Calculated properties

At the MACE-MPA-0 (machine-learned potential) level, Cr4W in I4/m (remark: without LO-TO splitting) shows an ω_max(Γ) of 314 cm^-1.
According to r²SCAN, Al incorporated on the Mg sublattice in Zn4YMg in P6/mmm (1/6 substitution) has an energy of substitution of 0.11 eV.
According to vdW-DF-cx, a (100)-oriented surface of VNa2KO4 in I-42m (slab thickness = 11.5 Å) has a calculated minimum direct band gap of 3.593 eV.
At the PBEsol+DMFT level, CuCo4Se8 in F-43m shows a largest local d moment surviving at long times in the paramagnet of 0.104 Bohr magnetons, a largest instantaneous d-shell moment m_inst of 1.357 Bohr magnetons and a mass enhancement m*/m of 1.154.